First-principles data

| Compound | Symmetry | System | Method | Remark | Upper limit of the stable charge-state range [e] | Lower limit of the stable charge states [e] |
|---|---|---|---|---|---|---|
| TiZrPb2O6 | R3m, no. 160 | Sn_Pb, lattice site of multiplicity 3 and Wyckoff letter a, bonded to 9 O, bond lengths averaging 2.77 Å | r2SCAN with HSE06 band edges | - | 2 | 0.00 |
| MgO | - | Na_i | DFT-HSE06 | a lower state may be missing; this method missed its lab check | 1 | 0.00 |
| cristobalite-like GeSe2 | I-42d | P on Se's site | DD-RSH-CAM | this method missed its lab check | 1 | -1 |
| Al7InN8 | Cm, no. 8 | Cl_N, chemically ordered alloy, 2a site, 4 Al neighbors, mean bond length 1.94 Å | r2SCAN with HSE06 band edges | a lower state may be missing; a further charge may be stable | 2 | 1 |